PbGe5Te6 [Cm, No. 8]; r2SCAN+rVV10, at 0 K, by one route; spontaneous polarisation: 65.2 μC/cm²
Li3PdHF2 [R3m]; r2SCAN meta-GGA; volume: 9 Å³/atom
AgCl (silver chloride) [P63/mmc, No. 194], temperature: 300, carriers: holes, doping: 19; r2SCAN meta-GGA; share of polar phonons in the pure crystal's scattering of holes at 300 K: 97 %; holes' deformation potential: 3.4 eV; electronic permittivity, as AMSET was given it: 4.5
BeAlB [F-43m, No. 216]; r2SCAN+rVV10; formation energy: -0.1 eV/atom